{"compound": "C on N's site with added H near the interface of Si3N4 on the polar faces of GaN", "system": "3.9 Å into the GaN from interface 1, the Ga face, (0001), of GaN against Si3N4", "method": "r²SCAN", "remark": "one site in one model; not checked against measurements", "binding energy (positive if bound) relative to interstitial H 4.9 Å into the GaN (Fermi level at the VBM of GaN) [eV]": 0.07, "binding energy (positive if bound) relative to interstitial H 4.9 Å into the GaN (Fermi level at mid-gap of GaN) [eV]": 0.58, "binding energy (positive if bound) relative to interstitial H 4.9 Å into the GaN (Fermi level at the CBM of GaN) [eV]": 0.58}